Computed values

TaGeSb, (100) film, about 7 Å thick (on the ordered crystal's own axes), with Nb for the outermost Ta | DFT (LDA) | DOS within ~0.2 eV of E_F: 0.813 states/eV per atom
Sc5Ir4In (101) in P4/mmm, film thickness 9.2 Å | LAK | WF: 3.48 eV
diamond (C) | DFT (LDA) | isotropic aggregate V_P: 18.15 km s⁻¹ | v_t (polycrystal): 12.24 km s⁻¹ | Debye temperature from elastic wave velocities: 2250 K [experiment: longitudinal speed of sound = 18000 m/s (diamond), transverse speed of sound = 12.304 km/s (cubic, 0 K), Debye temperature = 1860 K (diamond)]
Zr2PS2 in R-3m, nitrogen atom occupying a sulfur lattice site, 1 out of 14 | BEEF-vdW | DOS within ~0.4 eV of E_F: 0.264 states/eV per atom
TaNb7 in I4/mmm | BEEF-vdW | DOS within ~0.2 eV of E_F: 1.558 states/eV per atom
Mg3N2 in Ia-3, manganese atom occupying a magnesium lattice site, 1 out of 24 | r²SCAN+rVV10 | energy of substitution: 0.95 eV
CaPt3P (100) in I4mm, film thickness 4.0 Å | hybrid DFT (HSE06) | WF: 3.79 eV
Ag2SiSe3 (100) in Cmc21, film thickness 6.0 Å | HLE16 | CBM depth below vacuum: 4.79 eV